Calculated properties

- 3C-SiC (F-43m), W on C's site, charge +2, W relaxed off the site, no free-carrier scattering, 1e20 defects/cm³: PBEsol (partly with r2SCAN force constants) + T-matrix and Boltzmann transport (remark: the same calculation in r2SCAN missed its lab check on dopants that give free carriers; the defect's scattering is probably a little low; may not be converged in the phonon mesh; from a small supercell, whose images affect the defect strongly) lattice thermal conductivity at 300 K with a boundary scattering length of 20 nm 25.2 W/mK, lattice thermal conductivity at 300 K with a boundary scattering length of 100 nm 46.8 W/mK, lattice thermal conductivity at 300 K with a boundary scattering length of 1000 nm 65.1 W/mK